Relaxed structures from a DFT study of C on N's site next to Zr on Al's site in AlN (P63mc)

They can include metastable forms and reference structures, such as a clean host or a free molecule. Learned potentials proposed many of the starting structures, and made any amorphous part.

A periodic cell (Al149CN149Zr, charge +1, net moment 1 μB), relaxed in r2SCAN:
300
Lattice="15.5355 0 0 -7.7677 13.4541 0 0 0 14.9367" pbc="T T T"
Al -0.004 1.791 -0.001
Al 9.322 1.791 -0.001
Al 12.427 1.794 -0.001
Al -1.559 4.484 -0.001
Al 10.877 4.484 -0.001
Al 3.105 12.561 -0.001
Al 6.214 12.561 -0.001
N -0.002 1.793 1.901
N 3.094 1.756 1.893
N 6.224 1.756 1.893
N 9.32 1.793 1.901
N 12.427 1.794 1.9
N 4.659 4.329 1.866
N -1.556 4.485 1.901
N 1.556 4.487 1.905
N 7.763 4.487 1.905
N 10.875 4.485 1.901
N -3.108 7.18 1.896
N -0.04 7.185 1.893
N 9.358 7.185 1.893
N 2.971 7.254 1.866
N 6.348 7.254 1.866
N -4.655 9.87 1.898
N -1.562 9.87 1.898
N 1.525 9.895 1.893
N 4.659 9.862 1.905
N 7.793 9.895 1.893
N -3.108 12.55 1.898
N -6.212 12.555 1.896
N -0.005 12.555 1.895
N 3.105 12.559 1.901
N 6.214 12.559 1.901
Al 1.541 0.881 2.491
Al 4.659 0.879 2.489
Al 7.777 0.881 2.491
Al 10.876 0.899 2.491
Al 13.978 0.899 2.491
Al 3.066 3.517 2.496
Al 6.253 3.517 2.495
Al -0.011 3.582 2.492
Al 9.33 3.582 2.492
Al 12.427 3.585 2.491
Al -1.575 6.278 2.491
Al 1.471 6.28 2.496
Zr 4.659 6.279 2.482
Al 7.848 6.28 2.495
Al 10.893 6.278 2.491
Al -3.108 8.971 2.489
Al -0.017 8.979 2.489
Al 3.064 9.04 2.495
Al 6.254 9.04 2.495
Al 9.336 8.979 2.489
Al -4.661 11.66 2.489
Al -1.556 11.66 2.489
Al 1.543 11.678 2.491
Al 4.659 11.672 2.492
Al 7.775 11.678 2.491
N 1.544 0.888 4.39
N 4.659 0.89 4.391
N 7.775 0.888 4.39
N 10.875 0.898 4.39
N 13.979 0.898 4.39
N 3.086 3.549 4.389
N 6.232 3.549 4.389
N -0.003 3.587 4.391
N 9.322 3.587 4.391
N 12.427 3.586 4.39
N -1.567 6.276 4.39
N 1.509 6.282 4.389
N 7.81 6.282 4.389
N 10.886 6.276 4.39
N -3.108 8.969 4.39
N -0.008 8.973 4.391
N 3.082 9.006 4.389
N 6.237 9.006 4.389
N 9.326 8.973 4.391
N -4.662 11.661 4.39
N -1.555 11.661 4.39
N 1.548 11.672 4.39
N 4.659 11.663 4.391
N 7.77 11.672 4.39
C 4.659 6.279 4.585
Al -0.005 1.792 4.982
Al 3.094 1.762 4.989
Al 6.224 1.762 4.989
Al 9.323 1.792 4.982
Al 12.427 1.794 4.981
Al 4.659 4.356 5.016
Al -1.559 4.483 4.982
Al 1.546 4.481 4.986
Al 7.772 4.481 4.986
Al 10.877 4.483 4.982
Al -3.108 7.178 4.985
Al -0.035 7.182 4.989
Al 2.994 7.24 5.016
Al 6.325 7.24 5.016
Al 9.354 7.182 4.989
Al -4.656 9.87 4.982
Al -1.561 9.87 4.982
Al 1.53 9.893 4.989
Al 4.659 9.874 4.986
Al 7.789 9.893 4.989
Al -6.214 12.556 4.985
Al -3.108 12.55 4.982
Al -0.003 12.556 4.985
Al 3.105 12.562 4.982
Al 6.213 12.562 4.982
N -0.001 1.794 6.881
N 3.104 1.789 6.886
N 6.214 1.789 6.886
N 9.32 1.794 6.881
N 12.427 1.794 6.88
N -1.555 4.485 6.881
N 1.553 4.486 6.884
N 4.659 4.465 6.903
N 7.765 4.486 6.884
N 10.874 4.485 6.881
N -3.108 7.177 6.883
N -0.006 7.177 6.886
N 3.089 7.186 6.903
N 6.23 7.186 6.903
N 9.325 7.177 6.886
N -4.661 9.867 6.881
N -1.556 9.867 6.881
N 1.549 9.87 6.886
N 4.659 9.865 6.884
N 7.77 9.87 6.886
N -6.214 12.557 6.883
N -3.108 12.556 6.881
N -0.002 12.557 6.883
N 3.105 12.558 6.881
N 6.213 12.558 6.881
Al 1.548 0.894 7.475
Al 4.659 0.892 7.475
Al 7.77 0.894 7.475
Al 10.875 0.898 7.471
Al 13.979 0.898 7.471
Al -0.006 3.585 7.471
Al 3.094 3.577 7.488
Al 6.225 3.577 7.488
Al 9.324 3.585 7.471
Al 12.427 3.587 7.471
Al -1.56 6.277 7.475
Al 1.537 6.274 7.488
Al 4.659 6.279 7.458
Al 7.782 6.274 7.488
Al 10.878 6.277 7.475
Al -3.108 8.971 7.473
Al -0.006 8.972 7.475
Al 3.103 8.985 7.488
Al 6.216 8.985 7.488
Al 9.324 8.972 7.475
Al -4.661 11.66 7.473
Al -1.556 11.66 7.473
Al 1.551 11.665 7.475
Al 4.659 11.665 7.471
Al 7.767 11.666 7.475
N 1.551 0.897 9.372
N 4.659 0.896 9.372
N 7.768 0.897 9.372
N 10.874 0.897 9.369
N 13.98 0.897 9.369
N -0.002 3.588 9.369
N 3.106 3.588 9.383
N 6.213 3.588 9.383
N 9.321 3.588 9.369
N 12.427 3.587 9.369
N -1.555 6.278 9.372
N 1.552 6.279 9.383
N 4.659 6.279 9.368
N 7.767 6.279 9.383
N 10.874 6.278 9.372
N -3.108 8.97 9.37
N -0.002 8.97 9.372
N 3.105 8.97 9.383
N 6.213 8.97 9.383
N 9.321 8.97 9.372
N -4.662 11.66 9.37
N -1.555 11.66 9.37
N 1.553 11.661 9.372
N 4.659 11.661 9.369
N 7.766 11.661 9.372
Al -0.003 1.793 9.96
Al 3.105 1.788 9.962
Al 6.213 1.788 9.962
Al 9.322 1.793 9.96
Al 12.427 1.794 9.959
Al -1.556 4.484 9.96
Al 1.547 4.482 9.964
Al 4.659 4.488 9.968
Al 7.772 4.482 9.964
Al 10.875 4.484 9.96
Al -3.108 7.177 9.959
Al -0.007 7.178 9.962
Al 3.108 7.174 9.968
Al 6.21 7.174 9.968
Al 9.325 7.178 9.962
Al -4.66 9.868 9.96
Al -1.557 9.868 9.96
Al 1.548 9.87 9.962
Al 4.659 9.873 9.964
Al 7.771 9.87 9.962
Al -6.215 12.557 9.959
Al -3.108 12.555 9.96
Al -0.002 12.557 9.959
Al 3.106 12.559 9.96
Al 6.212 12.559 9.96
N -0.003 1.794 11.859
N 3.106 1.79 11.859
N 6.213 1.79 11.859
N 9.321 1.794 11.859
N 12.427 1.794 11.859
N -1.556 4.484 11.859
N 1.548 4.483 11.861
N 4.659 4.49 11.881
N 7.77 4.483 11.861
N 10.874 4.484 11.859
N -3.108 7.177 11.857
N -0.005 7.177 11.859
N 3.11 7.173 11.881
N 6.209 7.173 11.881
N 9.323 7.177 11.859
N -4.661 9.867 11.858
N -1.556 9.867 11.858
N 1.549 9.869 11.859
N 4.659 9.871 11.861
N 7.77 9.869 11.859
N -6.215 12.557 11.857
N -3.108 12.556 11.858
N -0.002 12.557 11.857
N 3.106 12.558 11.859
N 6.212 12.558 11.859
Al 1.549 0.894 12.445
Al 4.659 0.893 12.446
Al 7.77 0.894 12.445
Al 10.875 0.898 12.448
Al 13.979 0.898 12.448
Al -0.007 3.585 12.449
Al 3.097 3.58 12.441
Al 6.222 3.58 12.441
Al 9.325 3.585 12.449
Al 12.427 3.587 12.448
Al -1.559 6.277 12.445
Al 1.541 6.275 12.441
Al 7.778 6.275 12.441
Al 10.877 6.277 12.445
Al -3.108 8.97 12.446
Al -0.005 8.972 12.446
Al 3.103 8.981 12.441
Al 6.215 8.981 12.441
Al 9.324 8.972 12.446
Al -4.662 11.66 12.446
Al -1.555 11.66 12.446
Al 1.551 11.665 12.445
Al 4.659 11.666 12.449
Al 7.767 11.665 12.445
Al 4.659 6.279 12.472
N 1.547 0.894 14.343
N 4.659 0.894 14.346
N 7.772 0.894 14.343
N 10.875 0.898 14.348
N 13.979 0.898 14.348
N 3.093 3.576 14.341
N 6.225 3.576 14.341
N 12.427 3.587 14.348
N -1.56 6.276 14.343
N 1.536 6.274 14.341
N 7.783 6.274 14.341
N 10.879 6.276 14.343
N -3.108 8.969 14.346
N -0.004 8.971 14.346
N 3.102 8.986 14.341
N 6.217 8.986 14.341
N 9.322 8.971 14.346
N -4.662 11.661 14.346
N -1.555 11.661 14.346
N 1.552 11.667 14.343
N 7.766 11.667 14.343
N -0.004 3.586 14.351
N 9.323 3.586 14.351
N 4.659 6.279 14.432
N 4.659 11.664 14.351
Al 3.1 1.777 14.93
Al 6.219 1.777 14.93
Al 4.659 4.431 14.894
Al 1.545 4.481 14.932
Al 7.774 4.481 14.932
Al -3.108 7.177 14.933
Al -0.019 7.179 14.93
Al 3.059 7.203 14.894
Al 6.26 7.203 14.894
Al 9.338 7.179 14.93
Al -4.658 9.869 14.935
Al -1.559 9.869 14.935
Al 1.54 9.88 14.93
Al 4.659 9.875 14.932
Al 7.778 9.88 14.93
Al -6.214 12.557 14.933
Al -3.108 12.553 14.935
Al -0.002 12.557 14.933

A periodic cell (Al149CN149Zr), relaxed in r2SCAN:
300
Lattice="15.5355 0 0 -7.7677 13.4541 0 0 0 14.9367" pbc="T T T"
Al -0.003 1.792 0.001
Al 9.321 1.792 0.001
Al 12.427 1.794 0.001
Al -1.557 4.485 0.001
Al 10.876 4.485 0.001
Al -3.108 7.176 -0.001
Al -4.66 9.868 0
Al -1.557 9.868 0
Al -6.215 12.557 -0.001
Al -3.108 12.555 0
Al -0.002 12.557 -0.001
Al 3.105 12.559 0
Al 6.214 12.559 0
N 4.659 4.292 1.835
N 2.938 7.272 1.835
N 6.38 7.272 1.835
N -0.002 1.793 1.902
N 3.091 1.754 1.894
N 6.227 1.754 1.894
N 9.321 1.793 1.902
N 12.427 1.794 1.901
N -1.556 4.485 1.902
N 1.559 4.489 1.902
N 7.76 4.489 1.902
N 10.875 4.485 1.902
N -3.108 7.179 1.897
N -0.043 7.183 1.894
N 9.362 7.183 1.894
N -4.656 9.87 1.899
N -1.561 9.87 1.899
N 1.525 9.899 1.894
N 4.659 9.859 1.902
N 7.794 9.899 1.894
N -3.108 12.55 1.899
N -6.213 12.556 1.897
N -0.004 12.556 1.897
N 3.105 12.559 1.902
N 6.213 12.559 1.902
Zr 4.659 6.279 2.401
Al 1.543 0.882 2.495
Al 4.659 0.883 2.49
Al 7.776 0.882 2.495
Al 10.876 0.898 2.492
Al 13.978 0.898 2.493
Al 3.077 3.523 2.503
Al 6.241 3.523 2.503
Al -0.005 3.586 2.493
Al 9.323 3.586 2.493
Al 12.427 3.585 2.492
Al -1.572 6.278 2.495
Al 1.482 6.287 2.503
Al 7.837 6.287 2.503
Al 10.891 6.278 2.495
Al -3.108 8.971 2.49
Al -0.014 8.977 2.49
Al 3.063 9.027 2.503
Al 6.255 9.027 2.503
Al 9.332 8.977 2.49
Al -4.661 11.66 2.49
Al -1.556 11.66 2.49
Al 1.544 11.676 2.495
Al 4.659 11.664 2.493
Al 7.775 11.676 2.495
N 1.546 0.888 4.393
N 4.659 0.889 4.392
N 7.772 0.888 4.393
N 10.875 0.898 4.391
N 13.979 0.898 4.391
N -0.003 3.587 4.392
N 3.09 3.551 4.395
N 6.229 3.551 4.395
N 9.321 3.587 4.392
N 12.427 3.587 4.391
N -1.566 6.278 4.393
N 1.512 6.283 4.395
C 4.659 6.279 4.445
N 7.806 6.283 4.395
N 10.884 6.278 4.393
N -3.108 8.97 4.391
N -0.009 8.974 4.392
N 3.082 9.002 4.395
N 6.237 9.002 4.395
N 9.327 8.974 4.392
N -4.662 11.66 4.391
N -1.555 11.66 4.391
N 1.548 11.67 4.393
N 4.659 11.662 4.392
N 7.771 11.67 4.393
Al -0.002 1.793 4.982
Al 3.1 1.774 4.99
Al 6.219 1.774 4.99
Al 9.321 1.793 4.982
Al 12.427 1.794 4.981
Al 4.659 4.442 5.005
Al -1.556 4.485 4.982
Al 1.555 4.487 4.984
Al 7.763 4.487 4.984
Al 10.874 4.485 4.982
Al -3.108 7.178 4.986
Al -0.021 7.181 4.99
Al 3.069 7.197 5.005
Al 6.25 7.197 5.005
Al 9.34 7.181 4.99
Al -4.658 9.869 4.982
Al -1.559 9.869 4.982
Al 1.538 9.881 4.99
Al 4.659 9.863 4.984
Al 7.781 9.881 4.99
Al -6.214 12.556 4.986
Al -3.108 12.553 4.982
Al -0.003 12.556 4.986
Al 3.105 12.558 4.982
Al 6.213 12.558 4.982
N -0.002 1.793 6.881
N 3.103 1.784 6.889
N 6.216 1.784 6.888
N 9.321 1.793 6.881
N 12.427 1.794 6.881
N -1.556 4.485 6.881
N 1.553 4.485 6.886
N 4.659 4.45 6.911
N 7.766 4.485 6.886
N 10.875 4.485 6.881
N -3.108 7.177 6.884
N -0.011 7.178 6.889
N 3.076 7.193 6.911
N 6.243 7.193 6.911
N 9.33 7.178 6.888
N -4.66 9.868 6.882
N -1.557 9.868 6.882
N 1.545 9.874 6.889
N 4.659 9.866 6.886
N 7.773 9.874 6.888
N -6.214 12.557 6.884
N -3.108 12.555 6.882
N -0.003 12.557 6.884
N 3.105 12.558 6.881
N 6.213 12.558 6.881
Al 4.659 6.279 7.414
Al 1.549 0.894 7.473
Al 4.659 0.893 7.474
Al 7.769 0.894 7.473
Al 10.874 0.898 7.47
Al 13.98 0.898 7.47
Al -0.002 3.588 7.469
Al 3.103 3.579 7.482
Al 6.216 3.579 7.482
Al 9.321 3.588 7.468
Al 12.427 3.587 7.47
Al -1.559 6.278 7.473
Al 1.543 6.28 7.482
Al 7.776 6.28 7.482
Al 10.877 6.278 7.473
Al -3.108 8.97 7.472
Al -0.005 8.972 7.474
Al 3.1 8.977 7.482
Al 6.219 8.977 7.482
Al 9.324 8.972 7.474
Al -4.661 11.66 7.472
Al -1.556 11.66 7.472
Al 1.551 11.664 7.473
Al 4.659 11.661 7.468
Al 7.767 11.664 7.473
N 1.549 0.896 9.372
N 4.659 0.894 9.372
N 7.769 0.896 9.372
N 10.874 0.898 9.37
N 13.98 0.898 9.37
N -0.005 3.586 9.368
N 3.102 3.584 9.382
N 6.217 3.584 9.382
N 9.324 3.586 9.368
N 12.427 3.587 9.37
N -1.557 6.277 9.372
N 1.547 6.277 9.382
N 4.659 6.279 9.351
N 7.772 6.277 9.382
N 10.876 6.277 9.372
N -3.108 8.97 9.371
N -0.004 8.971 9.372
N 3.104 8.975 9.382
N 6.214 8.975 9.382
N 9.323 8.971 9.372
N -4.662 11.66 9.371
N -1.555 11.66 9.371
N 1.552 11.663 9.372
N 4.659 11.665 9.368
N 7.766 11.664 9.372
Al 4.659 4.491 9.949
Al 3.111 7.173 9.949
Al 6.208 7.173 9.949
Al -0.003 1.794 9.958
Al 3.105 1.789 9.958
Al 6.214 1.789 9.958
Al 9.322 1.794 9.958
Al 12.427 1.794 9.959
Al -1.556 4.483 9.958
Al 1.547 4.482 9.957
Al 7.772 4.482 9.957
Al 10.875 4.483 9.958
Al -3.108 7.176 9.959
Al -0.006 7.177 9.958
Al 9.325 7.177 9.958
Al -4.661 9.867 9.96
Al -1.556 9.867 9.96
Al 1.548 9.87 9.958
Al 4.659 9.873 9.957
Al 7.77 9.87 9.958
Al -6.215 12.557 9.959
Al -3.108 12.556 9.96
Al -0.002 12.557 9.959
Al 3.106 12.559 9.958
Al 6.212 12.559 9.958
N -0.003 1.794 11.858
N 3.105 1.787 11.855
N 6.213 1.787 11.855
N 9.322 1.794 11.858
N 12.427 1.794 11.859
N -1.556 4.484 11.858
N 1.545 4.481 11.853
N 4.659 4.488 11.866
N 7.773 4.481 11.853
N 10.875 4.484 11.858
N -3.108 7.177 11.857
N -0.008 7.179 11.855
N 3.108 7.174 11.866
N 6.21 7.174 11.866
N 9.326 7.179 11.855
N -4.66 9.868 11.859
N -1.557 9.867 11.859
N 1.546 9.87 11.855
N 4.659 9.874 11.853
N 7.772 9.87 11.855
N -6.214 12.557 11.857
N -3.108 12.555 11.859
N -0.002 12.557 11.857
N 3.106 12.559 11.858
N 6.213 12.559 11.858
Al 1.55 0.895 12.445
Al 4.659 0.894 12.445
Al 7.769 0.895 12.445
Al 10.874 0.898 12.448
Al 13.98 0.898 12.448
Al -0.005 3.586 12.448
Al 3.097 3.581 12.429
Al 6.222 3.581 12.429
Al 9.324 3.586 12.448
Al 12.427 3.587 12.448
Al -1.558 6.278 12.445
Al 1.542 6.275 12.429
Al 7.777 6.275 12.429
Al 10.877 6.278 12.445
Al -3.108 8.97 12.447
Al -0.004 8.971 12.445
Al 3.104 8.981 12.429
Al 6.215 8.981 12.429
Al 9.323 8.971 12.445
Al -4.662 11.66 12.447
Al -1.555 11.66 12.447
Al 1.551 11.664 12.445
Al 4.659 11.665 12.448
Al 7.767 11.664 12.445
Al 4.659 6.279 12.459
N 1.547 0.894 14.343
N 4.659 0.895 14.346
N 7.772 0.893 14.343
N 10.875 0.898 14.348
N 13.979 0.898 14.348
N -0.005 3.586 14.35
N 3.089 3.573 14.326
N 6.23 3.573 14.326
N 9.323 3.586 14.35
N 12.427 3.587 14.348
N -1.561 6.276 14.343
N 1.531 6.272 14.326
N 7.787 6.272 14.326
N 10.879 6.276 14.343
N -3.108 8.969 14.347
N -0.003 8.971 14.346
N 3.101 8.991 14.326
N 6.217 8.992 14.325
N 9.322 8.971 14.346
N -4.662 11.661 14.347
N -1.555 11.661 14.347
N 1.552 11.667 14.343
N 4.659 11.664 14.35
N 7.767 11.667 14.343
N 4.659 6.279 14.407
Al 3.1 1.781 14.932
Al 6.219 1.781 14.932
Al 4.659 4.425 14.882
Al 1.549 4.483 14.93
Al 7.77 4.483 14.93
Al -0.016 7.177 14.932
Al 3.054 7.206 14.882
Al 6.265 7.206 14.882
Al 9.334 7.177 14.932
Al 1.544 9.878 14.932
Al 4.659 9.871 14.93
Al 7.775 9.878 14.932

A periodic cell (Al149CN149Zr, charge -1, net moment 1 μB), relaxed in r2SCAN:
300
Lattice="15.5355 0 0 -7.7677 13.4541 0 0 0 14.9367" pbc="T T T"
Al 0.004 1.799 0.003
Al 6.218 1.791 0.001
Al 9.321 1.793 0.002
Al 12.43 1.795 0.002
Al -1.548 4.486 0.003
Al 1.581 4.501 0.015
Al 10.876 4.485 0
Al -3.108 7.175 0
Al -4.661 9.867 0.001
Al -1.555 9.868 0.002
Al 1.553 9.872 0.001
Al -6.215 12.558 0
Al -3.107 12.556 0.002
Al 0.001 12.558 -0.001
Al 3.106 12.558 0.002
Al 6.215 12.559 0
N 4.704 4.192 1.849
N 6.399 7.283 1.806
N 2.875 7.36 1.849
N 3.087 1.739 1.894
N 6.244 1.732 1.897
N -0.001 1.794 1.904
N 9.327 1.792 1.904
N 12.431 1.796 1.902
N -1.554 4.485 1.904
N 1.561 4.49 1.921
N 7.771 4.484 1.901
N 10.88 4.484 1.901
N -3.113 7.178 1.898
N -0.058 7.186 1.894
N 9.362 7.179 1.893
N -4.658 9.868 1.899
N -1.564 9.871 1.9
N 1.514 9.924 1.897
N 4.661 9.87 1.901
N 7.791 9.901 1.893
N -3.109 12.546 1.9
N -6.215 12.552 1.898
N -0.003 12.556 1.897
N 3.108 12.564 1.904
N 6.216 12.563 1.901
Zr 4.601 6.245 2.261
Al 1.543 0.879 2.496
Al 4.664 0.884 2.488
Al 7.783 0.876 2.498
Al 10.88 0.9 2.494
Al 13.982 0.9 2.493
Al 3.095 3.517 2.502
Al 6.265 3.502 2.519
Al 0.001 3.589 2.499
Al 9.327 3.588 2.493
Al 12.431 3.587 2.493
Al -1.575 6.279 2.496
Al 1.486 6.304 2.502
Al 7.816 6.29 2.496
Al 10.886 6.278 2.494
Al -3.11 8.97 2.489
Al -0.01 8.979 2.488
Al 6.248 9.006 2.496
Al 9.325 8.972 2.486
Al 3.058 9.057 2.519
Al -4.663 11.658 2.489
Al -1.555 11.66 2.49
Al 1.543 11.685 2.498
Al 4.664 11.666 2.493
Al 7.772 11.671 2.494
N 1.544 0.882 4.396
N 4.661 0.884 4.393
N 7.777 0.885 4.398
N 10.877 0.899 4.394
N 13.98 0.898 4.392
N 3.084 3.535 4.395
N 6.239 3.539 4.409
N -0.006 3.585 4.398
N 9.325 3.586 4.393
N 12.428 3.587 4.392
N -1.572 6.278 4.396
N 1.496 6.285 4.395
C 4.633 6.263 4.397
N 7.802 6.28 4.39
N 10.881 6.277 4.394
N -3.111 8.969 4.392
N -0.012 8.977 4.393
N 3.077 9.016 4.409
N 6.232 8.999 4.39
N 9.325 8.972 4.389
N -4.663 11.658 4.392
N -1.555 11.66 4.393
N 1.547 11.675 4.398
N 4.66 11.665 4.393
N 7.769 11.667 4.394
Al 0 1.793 4.982
Al 3.1 1.77 4.988
Al 6.22 1.771 4.994
Al 9.322 1.794 4.982
Al 12.429 1.795 4.982
Al -1.555 4.485 4.982
Al 1.562 4.49 4.975
Al 4.652 4.457 4.978
Al 7.761 4.487 4.981
Al 10.874 4.485 4.981
Al -3.113 7.177 4.985
Al -0.024 7.182 4.988
Al 3.078 7.182 4.978
Al 6.211 7.174 4.963
Al 9.329 7.178 4.984
Al -4.662 9.866 4.98
Al -1.56 9.868 4.981
Al 1.536 9.884 4.994
Al 4.659 9.86 4.981
Al 7.773 9.873 4.984
Al -6.216 12.552 4.985
Al -3.109 12.551 4.981
Al -0.003 12.556 4.989
Al 3.107 12.558 4.982
Al 6.213 12.557 4.981
N -0.002 1.792 6.882
N 3.103 1.778 6.889
N 6.217 1.777 6.892
N 9.322 1.792 6.883
N 12.428 1.794 6.882
N 4.66 4.444 6.902
N -1.557 4.485 6.882
N 1.553 4.485 6.882
N 7.769 4.483 6.885
N 10.876 4.484 6.881
N -3.111 7.177 6.885
N -0.016 7.18 6.889
N 3.071 7.196 6.902
N 6.238 7.19 6.892
N 9.329 7.177 6.884
N -4.661 9.867 6.88
N -1.56 9.868 6.882
N 1.54 9.878 6.892
N 4.66 9.869 6.885
N 7.773 9.873 6.884
N -6.215 12.554 6.885
N -3.109 12.552 6.882
N -0.003 12.556 6.888
N 3.106 12.559 6.883
N 6.214 12.559 6.881
Al 4.654 6.275 7.388
Al 1.549 0.893 7.472
Al 4.659 0.891 7.473
Al 7.77 0.894 7.475
Al 10.875 0.898 7.471
Al 13.981 0.897 7.471
Al 0.001 3.589 7.465
Al 3.106 3.579 7.471
Al 6.214 3.579 7.471
Al 9.32 3.588 7.467
Al 12.428 3.588 7.471
Al -1.56 6.278 7.472
Al 1.545 6.282 7.471
Al 7.768 6.281 7.468
Al 10.874 6.277 7.47
Al -3.11 8.97 7.471
Al -0.006 8.972 7.473
Al 3.099 8.974 7.471
Al 6.216 8.969 7.468
Al 9.321 8.97 7.468
Al -4.662 11.658 7.471
Al -1.556 11.659 7.473
Al 1.551 11.664 7.475
Al 4.66 11.66 7.467
Al 7.766 11.661 7.47
N 4.66 6.278 9.335
N 1.549 0.895 9.371
N 4.66 0.892 9.371
N 7.771 0.895 9.373
N 10.876 0.898 9.371
N 13.981 0.898 9.371
N -0.005 3.586 9.365
N 3.102 3.582 9.374
N 6.218 3.583 9.373
N 9.326 3.585 9.367
N 12.428 3.587 9.371
N -1.558 6.276 9.371
N 1.546 6.277 9.374
N 7.773 6.276 9.37
N 10.877 6.277 9.369
N -3.108 8.97 9.371
N -0.005 8.972 9.371
N 3.104 8.976 9.373
N 6.214 8.976 9.37
N 9.323 8.971 9.367
N -4.661 11.66 9.371
N -1.555 11.66 9.372
N 1.553 11.664 9.373
N 4.66 11.666 9.367
N 7.767 11.664 9.369
Al 4.66 4.494 9.94
Al 3.114 7.171 9.94
Al 6.207 7.172 9.936
Al -0.001 1.796 9.959
Al 3.106 1.791 9.955
Al 6.214 1.792 9.957
Al 9.323 1.794 9.959
Al 12.428 1.794 9.96
Al -1.553 4.483 9.959
Al 1.55 4.483 9.951
Al 7.77 4.482 9.95
Al 10.875 4.484 9.958
Al -3.108 7.175 9.958
Al -0.004 7.177 9.955
Al 9.323 7.176 9.952
Al -4.661 9.866 9.959
Al -1.555 9.867 9.961
Al 1.551 9.868 9.957
Al 4.659 9.87 9.95
Al 7.769 9.868 9.952
Al -6.215 12.557 9.958
Al -3.108 12.556 9.961
Al -0.001 12.557 9.961
Al 3.108 12.559 9.959
Al 6.213 12.559 9.958
N 3.107 1.786 11.85
N 1.548 4.482 11.845
N 7.773 4.48 11.846
N -0.007 7.18 11.85
N 6.217 7.178 11.847
N 9.329 7.179 11.848
N 4.659 9.874 11.846
N 7.775 9.872 11.848
N -0.001 1.796 11.86
N 6.214 1.789 11.853
N 9.323 1.794 11.858
N 12.429 1.795 11.86
N -1.552 4.484 11.86
N 4.66 4.492 11.854
N 10.877 4.484 11.858
N -3.107 7.177 11.856
N 3.113 7.172 11.854
N -4.659 9.868 11.858
N -1.556 9.868 11.86
N 1.549 9.869 11.853
N -6.213 12.557 11.856
N -3.107 12.555 11.86
N -0.001 12.557 11.858
N 3.107 12.56 11.858
N 6.214 12.56 11.858
Al 1.553 0.897 12.446
Al 4.661 0.897 12.447
Al 7.768 0.897 12.446
Al 10.875 0.898 12.45
Al 3.101 3.584 12.427
Al 6.216 3.587 12.435
Al 9.322 3.587 12.448
Al -1.554 6.279 12.446
Al 1.547 6.276 12.427
Al 7.777 6.274 12.423
Al 10.877 6.279 12.444
Al -3.107 8.969 12.448
Al 0 8.97 12.447
Al 3.107 8.973 12.435
Al 6.215 8.98 12.423
Al 9.321 8.97 12.444
Al -4.661 11.661 12.448
Al -1.554 11.661 12.449
Al 1.554 11.661 12.446
Al 4.66 11.661 12.448
Al 7.768 11.663 12.444
Al 13.983 0.899 12.45
Al 0.004 3.591 12.457
Al 12.43 3.589 12.45
Al 4.668 6.284 12.46
N 1.548 0.891 14.342
N 4.662 0.893 14.346
N 7.773 0.895 14.342
N 10.877 0.899 14.349
N 13.983 0.9 14.349
N 3.086 3.561 14.314
N 6.219 3.579 14.324
N 9.323 3.586 14.348
N 12.432 3.588 14.349
N -1.562 6.277 14.342
N 1.52 6.275 14.314
N 7.8 6.268 14.312
N 10.882 6.276 14.341
N -3.108 8.97 14.347
N -0.003 8.973 14.346
N 3.102 8.979 14.324
N 6.221 9.003 14.312
N 9.322 8.97 14.343
N -4.661 11.66 14.347
N -1.554 11.661 14.347
N 1.554 11.666 14.342
N 4.659 11.664 14.348
N 7.769 11.669 14.341
N 0.009 3.594 14.358
N 4.692 6.297 14.387
Al 3.102 1.782 14.934
Al 4.628 4.439 14.92
Al 7.761 4.484 14.93
Al -0.013 7.178 14.934
Al 3.051 7.171 14.92
Al 6.281 7.215 14.877
Al 9.333 7.174 14.933
Al 4.656 9.861 14.93
Al 7.772 9.878 14.933
